Simulation summary

wurtzite GaN (P63mc), B on Ga's site next to Mn on Ga's site, charge +2, Cs symmetry, local vibrational mode: the 2nd highest of 8 found about its light atoms | r2SCAN | kinetic energy distribution (KED) fraction for the B atom in the defect 0.67 | highest single-atom kinetic energy fraction of the mode among 3 N neighbors at 1.53 Å from the defect B atom 0.12 | KE(N)/KE(mode) for N at 1.53 Å from defect B (2nd highest ratio of 3 such atoms) 0.09 | fraction of the mode's kinetic energy on an N atom 1.53 Å from the defect's B (3rd largest fraction among 3 such atoms) 0.06 | inclination to the c axis of the motion of the boron atom in the defect 20 deg